DFT results

NaAu2 (Fd-3m), r2SCAN structure
functional: PBEsol + Boltzmann transport with a constant relaxation time
remark: the same calculation in r2SCAN missed its lab check on Hall coefficients for a constant mean free path
ordinary low-field Hall coefficient R_H at 295 K (negative for electrons): -0.856 ×10⁻¹⁰ m³/C

CaCu2Si2 (I4/mmm), after r2SCAN structural relaxation
functional: r2SCAN + Boltzmann transport with a constant relaxation time
remark: this method missed its lab check on Hall coefficients for a constant mean free path
ordinary Hall coefficient for B ∥ a and ω_cτ ≪ 1 at 295 K (R_H < 0 for electrons): 0.262 ×10⁻¹⁰ m³/C
ordinary Hall resistivity per unit field ρ_H/B at 295 K for weak B along c (negative for electron-like conduction): -0.606 ×10⁻¹⁰ m³/C
direction-averaged ordinary low-field Hall coefficient R_H at 295 K (negative for electrons): -0.027 ×10⁻¹⁰ m³/C

CaHg2 (P6/mmm), after r2SCAN structural relaxation
functional: LAK + Boltzmann transport with a constant mean free path
remark: the same calculation in r2SCAN missed its lab check
ordinary Hall coefficient for B ∥ a and ω_cτ ≪ 1 at 295 K (R_H < 0 for electrons): 0.566 ×10⁻¹⁰ m³/C
ordinary Hall resistivity per unit field ρ_H/B at 295 K for weak B along c (negative for electron-like conduction): 9.24 ×10⁻¹⁰ m³/C
direction-averaged ordinary low-field Hall coefficient R_H at 295 K (negative for electrons): 3.46 ×10⁻¹⁰ m³/C

CaPd2Ge2 (I4/mmm), after r2SCAN structural relaxation
functional: r2SCAN + Boltzmann transport with a constant relaxation time
remark: this method missed its lab check on Hall coefficients for a constant mean free path
ordinary Hall coefficient for B ∥ a and ω_cτ ≪ 1 at 295 K (R_H < 0 for electrons): 1.68 ×10⁻¹⁰ m³/C
ordinary Hall resistivity per unit field ρ_H/B at 295 K for weak B along c (negative for electron-like conduction): 0.188 ×10⁻¹⁰ m³/C
direction-averaged ordinary low-field Hall coefficient R_H at 295 K (negative for electrons): 1.19 ×10⁻¹⁰ m³/C

LiRuGa2 (Fm-3m), r2SCAN structure
functional: r2SCAN + Boltzmann transport with a constant relaxation time
remark: this method missed its lab check on Hall coefficients for a constant mean free path; the mean Hall coefficient's sign depends on the scattering that is assumed
ordinary low-field Hall coefficient R_H at 295 K (negative for electrons): 0.519 ×10⁻¹⁰ m³/C

CaNiGa2 (Cmcm), r2SCAN-relaxed structure, a < c < b
functional: r2SCAN + SOC + Boltzmann transport with a constant mean free path
remark: the same calculation in r2SCAN missed its lab check
ordinary Hall coefficient for B ∥ a and ω_cτ ≪ 1 at 295 K (R_H < 0 for electrons): -0.314 ×10⁻¹⁰ m³/C
ordinary low-field Hall coefficient R_H for B ∥ b at 295 K (negative for electrons): 2.71 ×10⁻¹⁰ m³/C
ordinary Hall resistivity per unit field ρ_H/B at 295 K for weak B along c (negative for electron-like conduction): -1.02 ×10⁻¹⁰ m³/C
direction-averaged ordinary low-field Hall coefficient R_H at 295 K (negative for electrons): 0.457 ×10⁻¹⁰ m³/C

YGa6 (P4/nbm), after r2SCAN structural relaxation
functional: r2SCAN + SOC + Boltzmann transport with a constant relaxation time
remark: the same calculation in r2SCAN missed its lab check on Hall coefficients for a constant mean free path; so anisotropic that a polycrystal's value can lie far from the mean
ordinary Hall coefficient for B ∥ a and ω_cτ ≪ 1 at 295 K (R_H < 0 for electrons): -4.47 ×10⁻¹⁰ m³/C
ordinary Hall resistivity per unit field ρ_H/B at 295 K for weak B along c (negative for electron-like conduction): 0.489 ×10⁻¹⁰ m³/C
direction-averaged ordinary low-field Hall coefficient R_H at 295 K (negative for electrons): -2.82 ×10⁻¹⁰ m³/C

YMgAg (P-62m), r2SCAN structure
functional: r2SCAN + Boltzmann transport with a constant relaxation time
remark: this method missed its lab check on Hall coefficients for a constant mean free path; so anisotropic that a polycrystal's value can lie far from the mean
ordinary Hall coefficient for B ∥ a and ω_cτ ≪ 1 at 295 K (R_H < 0 for electrons): 3.88 ×10⁻¹⁰ m³/C
ordinary Hall resistivity per unit field ρ_H/B at 295 K for weak B along c (negative for electron-like conduction): 7.55 ×10⁻¹⁰ m³/C
direction-averaged ordinary low-field Hall coefficient R_H at 295 K (negative for electrons): 5.11 ×10⁻¹⁰ m³/C

tetragonal WSi2 (I4/mmm), after r2SCAN structural relaxation
functional: r2SCAN + SOC + Boltzmann transport with a constant relaxation time
remark: the same calculation in r2SCAN missed its lab check on Hall coefficients for a constant mean free path
ordinary Hall coefficient for B ∥ a and ω_cτ ≪ 1 at 295 K (R_H < 0 for electrons): -8.88 ×10⁻¹⁰ m³/C
ordinary Hall resistivity per unit field ρ_H/B at 295 K for weak B along c (negative for electron-like conduction): 40.1 ×10⁻¹⁰ m³/C
direction-averaged ordinary low-field Hall coefficient R_H at 295 K (negative for electrons): 7.46 ×10⁻¹⁰ m³/C

L12 Pd3Sn, after r2SCAN structural relaxation
functional: r2SCAN + Boltzmann transport with a constant mean free path
remark: this method missed its lab check
ordinary low-field Hall coefficient R_H at 295 K (negative for electrons): 45.7 ×10⁻¹⁰ m³/C

Na2Li5Sn4 (R-3m), after r2SCAN structural relaxation
functional: LAK + Boltzmann transport with a constant relaxation time
remark: the same calculation in r2SCAN missed its lab check on Hall coefficients for a constant mean free path; so anisotropic that a polycrystal's value can lie far from the mean; numerically unsure, as it hardly conducts in one direction
ordinary Hall coefficient for B ∥ a and ω_cτ ≪ 1 at 295 K (R_H < 0 for electrons): -1.98 ×10⁻¹⁰ m³/C
ordinary Hall resistivity per unit field ρ_H/B at 295 K for weak B along c (negative for electron-like conduction): -1.98 ×10⁻¹⁰ m³/C
direction-averaged ordinary low-field Hall coefficient R_H at 295 K (negative for electrons): -1.98 ×10⁻¹⁰ m³/C

AlB2-type HfB2 (P6/mmm), after r2SCAN structural relaxation
functional: PBEsol + Boltzmann transport with a constant relaxation time
remark: the same calculation in r2SCAN missed its lab check on Hall coefficients for a constant mean free path
ordinary Hall coefficient for B ∥ a and ω_cτ ≪ 1 at 295 K (R_H < 0 for electrons): -21.1 ×10⁻¹⁰ m³/C
ordinary Hall resistivity per unit field ρ_H/B at 295 K for weak B along c (negative for electron-like conduction): -12.5 ×10⁻¹⁰ m³/C
direction-averaged ordinary low-field Hall coefficient R_H at 295 K (negative for electrons): -18.2 ×10⁻¹⁰ m³/C

Sc2Ni2In (P4/mbm), after r2SCAN structural relaxation
functional: PBEsol + Boltzmann transport with a constant relaxation time
remark: the same calculation in r2SCAN missed its lab check on Hall coefficients for a constant mean free path; so anisotropic that a polycrystal's value can lie far from the mean
ordinary Hall coefficient for B ∥ a and ω_cτ ≪ 1 at 295 K (R_H < 0 for electrons): 0.298 ×10⁻¹⁰ m³/C
ordinary Hall resistivity per unit field ρ_H/B at 295 K for weak B along c (negative for electron-like conduction): -8.35 ×10⁻¹⁰ m³/C
direction-averaged ordinary low-field Hall coefficient R_H at 295 K (negative for electrons): -2.59 ×10⁻¹⁰ m³/C

Ni6Si2B (P-62m), r2SCAN structure
functional: PBEsol + Boltzmann transport with a constant relaxation time
remark: the same calculation in r2SCAN missed its lab check on Hall coefficients for a constant mean free path; so anisotropic that a polycrystal's value can lie far from the mean
ordinary Hall coefficient for B ∥ a and ω_cτ ≪ 1 at 295 K (R_H < 0 for electrons): 1.52 ×10⁻¹⁰ m³/C
ordinary Hall resistivity per unit field ρ_H/B at 295 K for weak B along c (negative for electron-like conduction): -1.82 ×10⁻¹⁰ m³/C
direction-averaged ordinary low-field Hall coefficient R_H at 295 K (negative for electrons): 0.404 ×10⁻¹⁰ m³/C

Hf2PdH2 (I4/mmm), after r2SCAN structural relaxation
functional: HSE06 + Boltzmann transport with a constant mean free path
remark: the same calculation in r2SCAN missed its lab check; a component's sign depends on the scattering that is assumed
ordinary Hall coefficient for B ∥ a and ω_cτ ≪ 1 at 295 K (R_H < 0 for electrons): -1.43 ×10⁻¹⁰ m³/C
ordinary Hall resistivity per unit field ρ_H/B at 295 K for weak B along c (negative for electron-like conduction): 0.656 ×10⁻¹⁰ m³/C
direction-averaged ordinary low-field Hall coefficient R_H at 295 K (negative for electrons): -0.734 ×10⁻¹⁰ m³/C

Nb4NiSi (P4/mcc), after r2SCAN structural relaxation
functional: HSE06 + Boltzmann transport with a constant relaxation time
remark: the same calculation in r2SCAN missed its lab check on Hall coefficients for a constant mean free path; so anisotropic that a polycrystal's value can lie far from the mean
ordinary Hall coefficient for B ∥ a and ω_cτ ≪ 1 at 295 K (R_H < 0 for electrons): 5.88 ×10⁻¹⁰ m³/C
ordinary Hall resistivity per unit field ρ_H/B at 295 K for weak B along c (negative for electron-like conduction): -1.22 ×10⁻¹⁰ m³/C
direction-averaged ordinary low-field Hall coefficient R_H at 295 K (negative for electrons): 3.51 ×10⁻¹⁰ m³/C